First-principles data

When a surface Ti atom (bonded to 8 Si, and to O of the adsorbate; 0.1 Å above the adsorbate-free surface's top heavy atom) beside reacted W(CO)6 (split into C6O5W (on Si and Ti) and O (on Si and Ti)) on clean (001)-oriented C54 TiSi2 surface (coverage 0.64 per nm²) is calculated with r2SCAN+rVV10 (remark: the thin slab distorts; the surface is metastable, as it has a lower form; other products may be lower), the shortest bond length Ti-Si is 2.59 Å, the longest bond length Ti-Si is 2.85 Å and the bond length Ti-O (to the adsorbate) is 2.27 Å.